1. (11-20)-oriented Föppl-structure LiO surface, 4.7 Å slab: HSE06@PBE ionization energy 5.8 eV
2. (11-20)-oriented rhombohedral ZnSiN2 surface [R3m], 9.2 Å slab: HSE06@PBE ionization energy 6.4 eV
3. Ga2AlAs2Sb [Imm2], (010) surface, 10.3 Å film: PBEsol ionization energy 4.8 eV
4. (110)-oriented NaCl-type SrTe surface, 14.0 Å slab: PBE ionization energy 4.1 eV